compound  space group  system  functional  calculated energy band gap [eV]  lab value
MgYCuP2  P3m1, No. 156  -  mBJ  0.55  -
ZnCdTi2O6  R3, No. 146  superlattice, 1/1 stacking  DFT-PBEsol  2.73  -
NbMoSe4  R3m, No. 160  superlattice, 1/1 stacking  GFN1-xTB (tight binding)  0.00  -
LiPdCu6  P4/nmm, No. 129  superlattice, 2/2 stacking  HSE03+SOC  0.00  -
LaCoSi3  I4mm, No. 107  -  PBEsol+DMFT  0.00  -
CsNaZn2AsP  P4mm, No. 99  superlattice, 1/1 stacking  rSCAN  0.70  -
BaMgPH  P3m1  -  DFT-PBEsol  1.54  -
Ti2ON  P4/mmm  -  DFT-PBEsol  0.00  -
RbKH2S2O6  P1, No. 1  superlattice, 1/1 stacking  B3LYP  6.77  -
M-fergusonite lutetium orthoniobate  -  -  hybrid DFT (HSE06)  5.30  -
ZnGePSb  Cc, No. 9  -  MS0  0.81  -
GeSe2 (germanium(IV) selenide)  I-42d, No. 122  -  DFT-PBEsol  1.34  GeSe2 (amorphous): optical gap = 2.2 eV (optical absorption)
CrRu2ZnGa  Pmmn, No. 59  superlattice, 2/2 stacking  DFT-PBEsol  0.00  -
GeP  -  sheet, two layers, parallel, P over P  rVV10  0.64  -
ordered YSi0.5Ge0.5  Amm2, No. 38  superlattice, 1/1 stacking  r2SCAN+rVV10  0.00  -
Hf2ZrTiN2  Pm, No. 6  superlattice, 1/1 stacking  DFT-PBEsol  0.00  -